According to optB88-vdW//rev-vdW-DF2, CH3CH2OH* → CH3CH2O* + H* on Ru(0001) with 3.1 Me-amd per nm² (1.59 nm² cell, Me-amd: N,N'-dimethylacetamidinate) (remark: the same calculation in rev-vdW-DF2 missed its lab check on clean surfaces' barriers; any barrier to entering the layer is left out) has an energy of the transition state relative to the gas-phase reactant of 0.24 eV.